Computed values

Crystal; Space group; Theory; Remark; Result
alpha-Al2O3; R-3c; RPBE//rev-vdW-DF2; not checked against measurements; "Gf at 200 °C vs. solid Al and O₂ gas at 1 bar (harmonic) -2.439 eV atom⁻¹; Gf at 300 °C vs. solid Al and O₂ gas at 1 bar (harmonic) -2.375 eV atom⁻¹; Gf at 400 °C vs. solid Al and O₂ gas at 1 bar (harmonic) -2.311 eV atom⁻¹"
delta-titanium(III) nitride; -; RPBE//rev-vdW-DF2; not checked against measurements; "Gf at 200 °C vs. solid Ti and N₂ gas at 1 bar (harmonic) -1.282 eV atom⁻¹; Gf at 300 °C vs. solid Ti and N₂ gas at 1 bar (harmonic) -1.234 eV atom⁻¹; Gf at 400 °C vs. solid Ti and N₂ gas at 1 bar (harmonic) -1.185 eV atom⁻¹"
D022 tantalum trialuminide; I4/mmm, No. 139; rev-vdW-DF2; not checked against measurements; "free energy of formation at 200 °C from harmonic phonons -0.278 eV atom⁻¹; free energy of formation at 300 °C from harmonic phonons -0.271 eV atom⁻¹; free energy of formation at 400 °C from harmonic phonons -0.263 eV atom⁻¹"
titanium(II) bromide (TiBr₂); P-3m1, No. 164; rev-vdW-DF2; "not checked against measurements; has imaginary modes; open d shells are described poorly without a U"; "Gf at 200 °C vs. solid Ti and Br₂ gas at 1 bar (harmonic) -1.006 eV atom⁻¹; Gf at 300 °C vs. solid Ti and Br₂ gas at 1 bar (harmonic) -0.951 eV atom⁻¹; Gf at 400 °C vs. solid Ti and Br₂ gas at 1 bar (harmonic) -0.897 eV atom⁻¹"
vanadium tetraphosphide (VP₄); C2/c, No. 15; r2SCAN+rVV10//rev-vdW-DF2; not checked against measurements; "free energy of formation from the elements (solid V + black phosphorus) at 200 °C, harmonic approximation -0.407 eV atom⁻¹; free energy of formation from the elements (solid V + black phosphorus) at 300 °C, harmonic approximation -0.401 eV atom⁻¹; free energy of formation from the elements (solid V + black phosphorus) at 400 °C, harmonic approximation -0.395 eV atom⁻¹"
rutile zinc(II) fluoride; -; RPBE//rev-vdW-DF2; not checked against measurements; "Gf at 200 °C vs. solid Zn and F₂ gas at 1 bar (harmonic) -1.913 eV atom⁻¹; Gf at 300 °C vs. solid Zn and F₂ gas at 1 bar (harmonic) -1.858 eV atom⁻¹; Gf at 400 °C vs. solid Zn and F₂ gas at 1 bar (harmonic) -1.803 eV atom⁻¹"
cubic trizinc dinitride; -; RPBE//rev-vdW-DF2; not checked against measurements; "Gf at 200 °C vs. solid Zn and N₂ gas at 1 bar (harmonic) 0.419 eV atom⁻¹; Gf at 300 °C vs. solid Zn and N₂ gas at 1 bar (harmonic) 0.457 eV atom⁻¹; Gf at 400 °C vs. solid Zn and N₂ gas at 1 bar (harmonic) 0.494 eV atom⁻¹"
tantalum(V) chloride (TaCl₅); C2/m, No. 12; optB88-vdW//rev-vdW-DF2; "not checked against measurements; has imaginary modes"; "Gf at 200 °C vs. solid Ta and Cl₂ gas at 1 bar (harmonic) -1.276 eV atom⁻¹; Gf at 300 °C vs. solid Ta and Cl₂ gas at 1 bar (harmonic) -1.214 eV atom⁻¹; Gf at 400 °C vs. solid Ta and Cl₂ gas at 1 bar (harmonic) -1.152 eV atom⁻¹"
β′-molybdic anhydride; -; RPBE//rev-vdW-DF2; not checked against measurements; "Gf at 200 °C vs. solid Mo and O₂ gas at 1 bar (harmonic) -1.448 eV atom⁻¹; Gf at 300 °C vs. solid Mo and O₂ gas at 1 bar (harmonic) -1.382 eV atom⁻¹; Gf at 400 °C vs. solid Mo and O₂ gas at 1 bar (harmonic) -1.317 eV atom⁻¹"
Hf₇P₄; C2/m, No. 12; optB88-vdW//rev-vdW-DF2; not checked against measurements; "free energy of formation from the elements (solid Hf + black phosphorus) at 200 °C, harmonic approximation -1.035 eV atom⁻¹; free energy of formation from the elements (solid Hf + black phosphorus) at 300 °C, harmonic approximation -1.030 eV atom⁻¹; free energy of formation from the elements (solid Hf + black phosphorus) at 400 °C, harmonic approximation -1.025 eV atom⁻¹"
B₄Rh₅; P6₃/mmc, No. 194; optB88-vdW//rev-vdW-DF2; "not checked against measurements; has imaginary modes"; "free energy of formation at 200 °C from harmonic phonons -0.367 eV atom⁻¹; free energy of formation at 300 °C from harmonic phonons -0.372 eV atom⁻¹; free energy of formation at 400 °C from harmonic phonons -0.377 eV atom⁻¹"
Ru₄Si₃; Pnma, No. 62; optB88-vdW//rev-vdW-DF2; not checked against measurements; "free energy of formation at 200 °C from harmonic phonons -0.424 eV atom⁻¹; free energy of formation at 300 °C from harmonic phonons -0.426 eV atom⁻¹; free energy of formation at 400 °C from harmonic phonons -0.428 eV atom⁻¹"
HfF4; C2/c; RPBE//rev-vdW-DF2; "not checked against measurements; has imaginary modes"; "Gf at 200 °C vs. solid Hf and F₂ gas at 1 bar (harmonic) -3.218 eV atom⁻¹; Gf at 300 °C vs. solid Hf and F₂ gas at 1 bar (harmonic) -3.152 eV atom⁻¹; Gf at 400 °C vs. solid Hf and F₂ gas at 1 bar (harmonic) -3.087 eV atom⁻¹"
RhBr3; C2/m; rev-vdW-DF2; "not checked against measurements; has imaginary modes"; "Gf at 200 °C vs. solid Rh and Br₂ gas at 1 bar (harmonic) -0.345 eV atom⁻¹; Gf at 300 °C vs. solid Rh and Br₂ gas at 1 bar (harmonic) -0.283 eV atom⁻¹; Gf at 400 °C vs. solid Rh and Br₂ gas at 1 bar (harmonic) -0.221 eV atom⁻¹"
skutterudite-type nickel triphosphide; -; optB88-vdW//rev-vdW-DF2; not checked against measurements; "free energy of formation from the elements (solid Ni + black phosphorus) at 200 °C, harmonic approximation -0.276 eV atom⁻¹; free energy of formation from the elements (solid Ni + black phosphorus) at 300 °C, harmonic approximation -0.273 eV atom⁻¹; free energy of formation from the elements (solid Ni + black phosphorus) at 400 °C, harmonic approximation -0.269 eV atom⁻¹"
corundum V2O3; R-3c; rev-vdW-DF2; "not checked against measurements; open d shells are described poorly without a U"; "Gf at 200 °C vs. solid V and O₂ gas at 1 bar (harmonic) -2.144 eV atom⁻¹; Gf at 300 °C vs. solid V and O₂ gas at 1 bar (harmonic) -2.084 eV atom⁻¹; Gf at 400 °C vs. solid V and O₂ gas at 1 bar (harmonic) -2.026 eV atom⁻¹"
γ-Co₂Zn₁₁; -; r2SCAN+rVV10//rev-vdW-DF2; not checked against measurements; "free energy of formation at 200 °C from harmonic phonons -0.056 eV atom⁻¹; free energy of formation at 300 °C from harmonic phonons -0.052 eV atom⁻¹; free energy of formation at 400 °C from harmonic phonons -0.048 eV atom⁻¹"
CrB-type HfAl; Cmcm; r2SCAN+rVV10//rev-vdW-DF2; not checked against measurements; "free energy of formation at 200 °C from harmonic phonons -0.434 eV atom⁻¹; free energy of formation at 300 °C from harmonic phonons -0.429 eV atom⁻¹; free energy of formation at 400 °C from harmonic phonons -0.425 eV atom⁻¹"
ZnZr₂; I4/mmm, No. 139; RPBE//rev-vdW-DF2; "not checked against measurements; has imaginary modes"; "free energy of formation at 200 °C from harmonic phonons -0.170 eV atom⁻¹; free energy of formation at 300 °C from harmonic phonons -0.170 eV atom⁻¹; free energy of formation at 400 °C from harmonic phonons -0.169 eV atom⁻¹"
anosovite-type tritantalum pentanitride; -; r2SCAN+rVV10//rev-vdW-DF2; not checked against measurements; "Gf at 200 °C vs. solid Ta and N₂ gas at 1 bar (harmonic) -1.035 eV atom⁻¹; Gf at 300 °C vs. solid Ta and N₂ gas at 1 bar (harmonic) -0.978 eV atom⁻¹; Gf at 400 °C vs. solid Ta and N₂ gas at 1 bar (harmonic) -0.922 eV atom⁻¹"
Ni₃Si₂; Cmcm, No. 63; optB88-vdW//rev-vdW-DF2; not checked against measurements; "free energy of formation at 200 °C from harmonic phonons -0.443 eV atom⁻¹; free energy of formation at 300 °C from harmonic phonons -0.445 eV atom⁻¹; free energy of formation at 400 °C from harmonic phonons -0.448 eV atom⁻¹"
SiTa₃; P4₂/n, No. 86; optB88-vdW//rev-vdW-DF2; not checked against measurements; "free energy of formation at 200 °C from harmonic phonons -0.351 eV atom⁻¹; free energy of formation at 300 °C from harmonic phonons -0.347 eV atom⁻¹; free energy of formation at 400 °C from harmonic phonons -0.343 eV atom⁻¹"
titanous fluoride (TiF₃); Pm-3m, No. 221; optB88-vdW//rev-vdW-DF2; "not checked against measurements; open d shells are described poorly without a U"; "Gf at 200 °C vs. solid Ti and F₂ gas at 1 bar (harmonic) -3.212 eV atom⁻¹; Gf at 300 °C vs. solid Ti and F₂ gas at 1 bar (harmonic) -3.153 eV atom⁻¹; Gf at 400 °C vs. solid Ti and F₂ gas at 1 bar (harmonic) -3.094 eV atom⁻¹"
B33 AlZr; -; r2SCAN+rVV10//rev-vdW-DF2; not checked against measurements; "free energy of formation at 200 °C from harmonic phonons -0.505 eV atom⁻¹; free energy of formation at 300 °C from harmonic phonons -0.500 eV atom⁻¹; free energy of formation at 400 °C from harmonic phonons -0.495 eV atom⁻¹"